DFT results

According to HSE06 on r2SCAN geometries, an In atom (bonded to 5 O; 3.69 Å from the defect) at an O vacancy (charge +2; the missing O was bonded to 1 In and 2 Ga; nearest metals Ga at 1.9 Å, Ga at 2.2 Å, In at 2.7 Å, Ga at 3.2 Å and Zn at 3.5 Å) in low-density non-crystalline InGaZnO4 (mass density 5.24 g/cm³) (remark: such values missed their lab check, which had only other elements; a learned potential made the glass) has a quadrupole coupling constant C_Q of ¹¹⁵In of 184 MHz.